Computed values

Fe2PdPtNi4 [Pmm2] was studied in optB88-vdW, where its density of states within about 0.2 eV of the Fermi level equals 0.788 states/eV per atom, its spin polarisation near the Fermi level equals -61.22 % and its largest spin moment on one atom equals 3.014 μB.

BaPbZrNbO6 [No. 99] (5 GPa) was studied in r2SCAN, where its density of states within about 0.2 eV of the Fermi level equals 0.256 states/eV per atom.